{"formula": "MgZnO2", "sg": "Pmc21", "case": "interstitial Ag, an ordered alloy, in the growth that favours it most, with chemical potentials relative to the elements of 0 eV for Ag", "xc": "r²SCAN with HSE06 band edges", "remark": "a lower state may be missing; the defect may not keep this charge in a larger cell; an unsure finite-size correction; not checked against measurements", "formation energy in the +3 charge state with the Fermi level at the valence band maximum [eV]": 1.02}
{"formula": "orthorhombic lead(II) zirconate", "case": "Cr_{Zr}, at the chemical-potential limit giving the lowest formation energy, Δμ(Cr) = -3.9 eV, Δμ(Zr) = -8.27 eV (elemental references)", "xc": "r²SCAN with HSE06 band edges", "remark": "not checked against measurements", "formation energy in the +2 charge state with the Fermi level at the valence band maximum [eV]": -1.01, "formation energy in the +1 charge state with the Fermi level at the valence band maximum [eV]": -0.14, "formation energy in the 0 charge state with the Fermi level at the valence band maximum [eV]": 0.90, "formation energy in the -1 charge state with the Fermi level at the valence band maximum [eV]": 2.12, "formation energy in the -2 charge state with the Fermi level at the valence band maximum [eV]": 6.07, "formation energy in the -3 charge state with the Fermi level at the valence band maximum [eV]": 9.95}
{"formula": "ordered Mg0.75Cd0.25Te", "sg": "P-43m, no. 215", "case": "substitutional vanadium impurity at the Mg site, chemically ordered alloy, growth conditions giving the lowest formation energy, Δμ(V) = -0.25 eV, Δμ(Mg) = -1.02 eV with respect to elemental V and Mg", "xc": "r²SCAN+rVV10 with HSE06 band edges", "remark": "an unsure finite-size correction; not checked against measurements", "formation energy in the +3 charge state with the Fermi level at the valence band maximum [eV]": 0.75}
{"formula": "bromellite (beryllium monoxide)", "case": "Fe_{i}, under the most favourable growth conditions for the dopant, Δμ_Fe = 0 eV relative to the elemental phase", "xc": "r²SCAN with HSE06 band edges", "remark": "a lower state may be missing; an unsure finite-size correction; not checked against measurements", "formation energy in the +4 charge state with the Fermi level at the valence band maximum [eV]": -2.21, "formation energy in the -3 charge state with the Fermi level at the valence band maximum [eV]": 35.80, "formation energy in the -4 charge state with the Fermi level at the valence band maximum [eV]": 45.12}
{"formula": "ordered Ga0.5Al0.5Sb", "sg": "P-4m2, no. 115", "case": "Fe_{Al}, chemically ordered alloy, growth conditions giving the lowest formation energy, Δμ(Fe) = -0.1 eV, Δμ(Al) = -0.48 eV with respect to elemental Fe and Al", "xc": "r²SCAN+rVV10 with HSE06 band edges", "remark": "the defect may not keep this charge in a larger cell; not checked against measurements", "formation energy in the +1 charge state with the Fermi level at the valence band maximum [eV]": 1.57}
{"formula": "ordered In0.25Al0.75P", "sg": "P-43m, no. 215", "case": "substitutional vanadium impurity at the In site, chemically ordered alloy, growth conditions giving the lowest formation energy, Δμ(V) = -1.09 eV, Δμ(In) = 0 eV with respect to elemental V and In", "xc": "r²SCAN with HSE06 band edges", "remark": "not checked against measurements", "formation energy in the +2 charge state with the Fermi level at the valence band maximum [eV]": 1.22, "formation energy in the +1 charge state with the Fermi level at the valence band maximum [eV]": 1.15, "formation energy in the 0 charge state with the Fermi level at the valence band maximum [eV]": 1.48, "formation energy in the -1 charge state with the Fermi level at the valence band maximum [eV]": 3.54, "formation energy in the -2 charge state with the Fermi level at the valence band maximum [eV]": 6.47, "defect formation energy E^f for a mid-gap Fermi level [eV]": 1.48}
{"formula": "ordered Ga0.125Al0.875N", "sg": "Cm, no. 8", "case": "Ag_{Ga}, chemically ordered alloy, growth conditions giving the lowest formation energy, Δμ(Ag) = 0 eV, Δμ(Ga) = -0.27 eV with respect to elemental Ag and Ga", "xc": "r²SCAN with HSE06 band edges + a polaron self-interaction correction", "remark": "not converged with the cell's size; not checked against measurements", "formation energy in the -1 charge state with the Fermi level at the valence band maximum [eV]": 7.86, "defect formation energy E^f for a mid-gap Fermi level [eV]": 5.24}
{"formula": "MgZn3Se4", "sg": "P-43m", "case": "Mo on Mg's site, an ordered alloy, in the growth that favours it most, with chemical potentials relative to the elements of 0 eV for Mo and -1.83 eV for Mg", "xc": "r²SCAN with HSE06 band edges", "remark": "an unsure finite-size correction; not checked against measurements", "formation energy in the +4 charge state with the Fermi level at the valence band maximum [eV]": 0.69, "formation energy in the +3 charge state with the Fermi level at the valence band maximum [eV]": 0.13}